DFT results

Formula; Functional; Remark; Adsorption energy (negative if bound) [eV]; Formation energy (against CH4(g), NH3(g), SiH4(g) and H2(g)) [eV]
Si(CH3)3(N(C(CH3)(NCH(CH3)2))(CH(CH3)2)) adsorbed on Cu(111); r²SCAN+rVV10//rev-vdW-DF2; the same calculation in rev-vdW-DF2 missed its lab check; -1.09; 7.14